First-principles data

crystal & case & functional & remark & E(+1/-1) − E$_{V}$, with E$_{V}$ of amorphous InGa$_{3}$Zn$_{2}$O$_{8}$ [eV] \\
\hline
Sn_Ga point defect close to the interface of amorphous Al$_{2}$O$_{3}$ on amorphous InGa$_{3}$Zn$_{2}$O$_{8}$ & 0.7 Å deep in a-InGa$_{3}$Zn$_{2}$O$_{8}$, measured from interface 1 & HSE06 & one site in one model; the glass itself may hold the carrier; includes a wider rearrangement of the stack; this method missed its lab check & 2.81 \\